Computed values

Compound & Space group & Functional & Result \\
\hline
Mg1 O4 V2 & P1, #1 & r²SCAN+U & m$_e$* at 2° from b 3.5 mₑ; electron mass in a direction 2° away from the perpendicular to the b–c plane 20 mₑ \\
Li2 S6 Sn3 Zr1 & C2/m, #12 & HSE06 & calculated minimum direct band gap 1.58 eV; calculated band gap including spin-orbit coupling 1.26 eV; calculated direct band gap with SOC 1.56 eV \\
NiRuZnSn & F-43m & r2SCAN & average Bader volume of Ni 12.6 Å^3; average Bader volume of Ru 17.4 Å^3; average Bader volume of Zn 11.4 Å^3; average Bader volume of Sn 15.6 Å^3 \\
C15H12Cl4N4S4 & C2/c & r²SCAN+rVV10 & volume 12.7 A^3/atom \\
SrZrO3 & Pnma & r²SCAN shifted to the HSE06 gap & long-wavelength index of refraction 1.98; electronic contribution to the dielectric constant 3.93; 589 nm refractive index 2.02; Δn(λ → ∞) 0.010; birefringence at 589 nm 0.011; ν$_d$ 38 \\
F8 Rb2 V3 & C2/m, #12 & r²SCAN+U & saturation magnetisation μ_0M_s 0.16 T \\
Ag1 Au7 In2 Sn2 & I4/mmm, #139 & r2SCAN & E$_{form}$ -0.09 eV atom⁻¹ \\
Ag1 B1 O8 S2 & P4/ncc, #130 & r2SCAN & average electron effective mass 0.71 mₑ \\
Ni3 Si1 Y1 & P4mm, #99 & r2SCAN & optical absorption per unit volume of a small spherical particle in water between 400 and 700 nm 19 μm²/μm³; optical absorption per unit volume of a small spherical particle in water between 700 and 1350 nm 4.6 μm²/μm³ \\
Cs2Ce2Se5 & Cmce & r²SCAN with spin–orbit coupling & bandgap (r2SCAN, SOC included) 0.36 eV \\
Ge1 Pd6 Sr2 & Fm$\bar{3}$m, #225 & r2SCAN & imaginary part of the interband dielectric function at 0.5 eV 62; imaginary part of the interband dielectric function at 0.75 eV 44; imaginary part of the interband dielectric function at 1 eV 37; imaginary part of the interband dielectric function at 1.25 eV 28; imaginary part of the interband dielectric function at 1.5 eV 18; imaginary part of the interband dielectric function at 2 eV 17 \\
Cu1 Gd1 S1 Se2 Sr1 & Cmcm, #63 & r2SCAN & electron DOS effective mass 0.72 mₑ; electron effective density of states (Nc) at room temperature 1.5e+19 cm⁻³; energy separation to the next conduction band of the same spin 0.52 eV; hole mass 1.0 mₑ; hole density-of-states effective mass 1.2 mₑ; VB effective density of states at room temperature 3.4e+19 cm⁻³ \\
Rb2CaV2O7 & P21/c & r2SCAN & volume 17.3 A^3/atom \\
Ga4 Pd1 Rh5 & P4/mmm, #123 & r2SCAN & E$_{form}$ -0.57 eV atom⁻¹ \\
Ga4 Hf1 Sc1 & Immm, #71 & r2SCAN & imaginary part of the interband dielectric function at 3 eV 20; imaginary part of the interband dielectric function at 5 eV 13 \\
cubic Laves phase ScAl$_2$ & - & r2SCAN & real part of the dielectric function at 633 nm -3.4; ε″(633 nm) 41 \\
As1 Hg1 Na1 Pb1 & F$\bar{4}$3m, #216 & r²SCAN+rVV10 & volume 24.9 A^3/atom \\
Pd1 Sc1 Zn4 & F$\bar{4}$3m, #216 & r2SCAN & imaginary part of the interband dielectric function at 3 eV 16; imaginary part of the interband dielectric function at 5 eV 7.6 \\
Co2 Rh1 Se6 & C2/m, #12 & r2SCAN & d$_{NN}$(Co–Se) 2.32 Å; d$_{NN}$(Rh–Se) 2.48 Å \\
Sr2NiSi2 & C2/m & r2SCAN & elastic constant C$_{11}$ 53.9 GPa; elastic constant C$_{12}$ 29.4 GPa; elastic constant C$_{13}$ 36.6 GPa; elastic constant C$_{22}$ 90.3 GPa; elastic constant C$_{23}$ 34.9 GPa; elastic constant C$_{33}$ 102 GPa \\
Pd1 Rh2 Te6 & P$\bar{3}$1m, #162 & r²SCAN+rVV10 & bare conduction-electron plasma energy E$_p$ 4.78 eV; lowest bare plasma energy over all polarisations 4.02 eV; energy of the lowest plasmon mode 18.81 eV; −ε$_1$/ε$_2$ at 633 nm 0.16; solar absorptance α$_s$ (opaque) 39 %; daylight transmission at 10 nm thickness 21 % \\
Cu1 P1 Sr1 & P6$_3$/mmc, #194 & r2SCAN & real part of the dielectric function at 633 nm 20; ε″(633 nm) 7.0 \\
C$_{22}$H$_{36}$CuN$_6$O$_{12}$ & P$\bar{1}$, #2 & r²SCAN+rVV10 & C 2p orbital occupancy per atom 2.6; normalized first moment of the occupied C 2p projected density of states about the VBM -5.23 eV; O 2p orbital occupancy per atom 4.8; normalized first moment of the occupied O 2p projected density of states about the VBM -3.78 eV \\
Ca3Pd4Ga4 & I-43m & r2SCAN & E$_{form}$ -0.75 eV atom⁻¹ \\